Compound, System, Method, net spin moment [Bohr magnetons per atom]
rocksalt uranium antimonide(110), 8.6 Å film, rMS-RPBEl, 1.40